r2SCAN+rVV10 run on K2RuOsO6 in R3 finished: net spin moment = 0.00 μ_B/atom
Boltzmann equation in PET-MAD, on a structure that the potential relaxed and DFT didn't run on trigonal TlAg2InO4 in P-3m1, temperature: 300, grain: 50 finished: average lattice thermal conductivity at 300 K for a grain size of 50 nm (BTE, machine-learning potential) = 4.20 W m⁻¹ K⁻¹
strained cells' levels (r2SCAN, without spin-orbit coupling) run on rhombohedral Pb3GeTe3S in R3m, temperature: 300, bands: hse06, carriers: holes, doping: 19 finished: deformation potential constant for holes = 1.9 eV
r2SCAN run on (112)-oriented tetragonal Li2SrO surface in P4/nmm finished: work function = 2.28 eV
r2SCAN run on (100)-oriented cubic rubidium molybdate surface in Fd-3m finished: IP = 5.80 eV
r2SCAN run on (110)-oriented monoclinic Y4ZrRuRhN surface in Cc finished: surface energy σ = 1.31 J/m2
r2SCAN run on Sc6IrO12 in R-3 finished: percentage of the positive CTE contribution offset by negative-Grüneisen modes at 300 K (r2SCAN) = 0.00 %, mean linear thermal expansion coefficient at 300 K within the full quasi-harmonic approximation (r2SCAN) = 7.2 10⁻⁶/K
r2SCAN run on (310)-oriented cubic FeCo3Be4 surface in Im-3m finished: surface energy σ = 2.44 J/m2
r2SCAN run on Ac4AsS3 in I4/mmm finished: volume per atom = 29.7 Å³/atom
r2SCAN run on tetragonal CuZnSe2 in P-4m2 finished: ρ_calc = 5.56 g/cm^3, decomposition energy ΔEd (compound minus competing phases) = 24 meV per atom, cohesive energy per atom = 3.11 eV/atom, density of states at the Fermi energy = 0.49 per eV per atom
r2SCAN+U run on orthorhombic CoSnTa2O8 in Cmcm finished: maximum atomic magnetic moment μ_max = 2.62 μ_B, volume magnetization μ0M = 0.00 T, energy gain of the FM state over the most stable alternative spin configuration = -7 meV per magnetic atom
HSE06 run on cubic BaAgTiNbO6 in F-43m finished: theoretical minimum direct band gap = 2.89 eV, theoretical Eg^SOC = 2.79 eV, ρ_calc = 6.43 g/cm^3, decomposition energy ΔEd (compound minus competing phases) = 74 meV per atom